Computed values

According to TM, tetragonal YPdGa$_2$Al$_4$ [P4/mmm, no. 123] has a DOS within ~0.4 eV of E$_F$ of 0.219 states/eV per atom.
According to DFT-PBEsol, substitutional bismuth on the tin site in hexagonal Ba$_2$Zn$_2$GeSn [P-6m2, no. 187] (1 out of 4) has a DOS within ~0.4 eV of E$_F$ of 0.423 states/eV per atom.
According to MS1, CaGa3Al [I4mm] has a DOS within ~0.4 eV of E$_F$ of 0.218 states/eV per atom.
At the DFT-r2SCAN level, Ni substituting for Co in orthorhombic CoSe2 [Pnnm] (1 in 8) shows a DOS within ~0.4 eV of E$_F$ of 0.736 states/eV per atom.
At the OFR2 level, alpha-Sn shows a DOS within ~0.4 eV of E$_F$ of 0.077 states/eV per atom.
According to LAK, monoclinic VMoCu$_{10}$ [C2/m, no. 12] has a DOS within ~0.4 eV of E$_F$ of 0.499 states/eV per atom, a spin polarisation near the Fermi level of -8.06 % and a max. atomic spin moment m$_s$ of 2.099 μB.
According to optB88-vdW, triclinic Sn$_2$SiGe$_2$ [P1, no. 1] (remark: doubtful: the average over energy may be far from the value at the Fermi level itself, and can even change the other way) has a DOS within ~0.4 eV of E$_F$ of 0.094 states/eV per atom.
According to DFT-HSE06, Al substituting for Pt (next to 12 Pt) in Pt7Cu [Fm-3m] (1 in 28) has a DOS within ~0.4 eV of E$_F$ of 0.733 states/eV per atom.
At the HISS level, Ti5Ga3 [I4/mcm] shows a DOS within ~0.4 eV of E$_F$ of 0.372 states/eV per atom, a spin polarisation near the Fermi level of 17.39 % and a max. atomic spin moment m$_s$ of 0.777 μB.
According to BEEF-vdW, substitutional rhodium on the vanadium site in D022 VAl$_3$ (1 out of 9) has a DOS within ~0.4 eV of E$_F$ of 0.308 states/eV per atom.
According to DFT-r2SCAN, tetragonal Nb$_5$W$_4$Al [P4/mmm, no. 123] has a DOS within ~0.4 eV of E$_F$ of 0.594 states/eV per atom.
At the DFT-r2SCAN level, Ag4Al3 [Fmmm] shows a DOS within ~0.4 eV of E$_F$ of 0.245 states/eV per atom.